Simulation summary

MVS run on Au1 Si1 Y1 [P6_3mc, no. 186], (11-20) facet, 4.3 Å film finished: ionization potential = 4.40 eV
r2SCAN+rVV10 run on Mo2CoNi [I4/mmm], neutral Mo-on-Co antisite, 32-atom cell, from the pure elements (remark: doubtful: it includes the strain energy of another functional's geometry) finished: formation energy = 0.60 eV
vdW-DF-C09 run on Ba1 H6 Ir1 Na1 [F-43m, no. 216], Mn on the Ir site, 1 in 4 (remark: doubtful: the run may have ended in a false, metastable or unconverged electronic or spin state) finished: computed gap between filled and empty levels = 0.000 eV
DFT-PBEsol run on In2 O7 Sn2 [C2/m, no. 12] finished: hole mass (harmonic mean over directions) = 2.244 m_e
HISS run on O3 Pd1 Se1, neutral vacant Pd site in a sheet, 40-atom cell (remark: doubtful: a hybrid seldom loses a moment, so this one has probably kept a false state from its start) finished: computed widest gap near the Fermi level = 2.114 eV, net spin moment of the cell = 0.000 μB, largest spin moment on one atom = 0.502 μB
HSE12s run on Nb4 W3 [R-3m, no. 166] finished: density of states within about 0.4 eV of the Fermi level = 0.760 states/eV per atom
MS0 run on Au1 Hf1 In1 [F-43m, no. 216], Cd on the Au site, 1 in 16 finished: computed widest gap near the Fermi level = 0.446 eV, computed gap between filled and empty levels = 0.000 eV
SCAN+rVV10 run on Ge1 Mn1 Zr1 [Pnma, no. 62], (010) facet, 7.4 Å film finished: net magnetic moment = 0.94 μB per atom
SG4 run on Ag1 Au4 Ba2 Zn3 [C222, no. 21], Sr on the Ba site, 1 in 6 (remark: doubtful: it includes the strain energy of another functional's geometry) finished: substitution energy = 0.03 eV
DFT-PBEsol run on C8 Hf2 Mo3 Ta3 [P1, no. 1], neutral Mo on the Ta site (site 2 of 3), 32-atom cell, from the pure elements (remark: doubtful: the cell isn't fully relaxed) finished: formation energy = 1.51 eV
DFT-r2SCAN run on MoIr3 [P63/mmc], Sb substituting for Mo, 1 in 6 finished: substitution energy = 2.00 eV
DFT-HSE06 run on Cr1 N2 [P6_3/mmc, no. 194], W on the Cr site, 1 in 18 finished: substitution energy = -0.38 eV